crystal	system	method	nearest-neighbour distance from the molecule's N to surface Ru [Å]	nearest-neighbour distance from the molecule's Hf to surface Ru [Å]	height of the precursor Hf atom above the topmost heavy atom of the undisturbed layer [Å]	sum of the Bader net atomic charges over the adsorbed molecule [e]
clean Ru(0001) surface	(cyclopentadienyl)tris(dimethylamido)hafnium adsorbed on a full inhibitor layer of aniline (bound by aniline → C6H6N* + ½ H2; 1.9 per nm²), less one molecule per cell,, A = 1.57 nm² per cell	r²SCAN+rVV10	2.21	2.99	0.5	0.03